First-principles data

According to r²SCAN, the (111) Ge surface (9.8 Å film, hydrogen-capped) has a computed band gap of 0.77 eV. At the LDA level, a (001)-oriented surface of galena (PbS) in Fm-3m, No. 225 (14.8 Å film) shows a computed band gap of 0.65 eV. Experiment gives bulk PbS (Fm-3m) a band gap of 0.4 eV (298 K). According to HSE06@PBE, Bi2Sb2S3Se3 in Cm has a computed band gap of 0.87 eV. At the HSE06 level, the (110) half-Heusler SnAuSc surface in F-43m, No. 216 (16.1 Å film) shows a computed band gap of 0.00 eV. According to HSEsol, LaYScAlO6 in R3 has a computed band gap of 6.17 eV. At the PBE level, the (100) monoclinic AlGaYN<sub>3</sub> surface in P2<sub>1</sub>, No. 4 (15.3 Å film) shows a computed band gap of 1.97 eV. According to PBEsol, monoclinic AuAgK<sub>4</sub>Sb<sub>2</sub> in C2/m, No. 12 has a computed band gap of 1.00 eV. According to HSE06@PBE, the (110) surface of RhTaO4 in I41md (4.7 Å film) has a computed band gap of 2.71 eV. According to PBEsol, the (001) orthorhombic BiCdS<sub>2</sub>Cl surface in Pnma, No. 62 (18.8 Å film) has a computed band gap of 0.94 eV. According to HSE06@PBE, monoclinic TaNa<sub>2</sub>SbO<sub>6</sub> in P2<sub>1</sub>/c, No. 14 has a computed band gap of 4.54 eV. At the HSEsol level, rhombohedral SnSb<sub>2</sub>Te<sub>4</sub> in R-3m, No. 166 shows a computed band gap of 0.24 eV. At the GLLB-SC level, trigonal Sc<sub>2</sub>GaN<sub>3</sub> in P-3m1, No. 164 shows a computed band gap of 2.36 eV.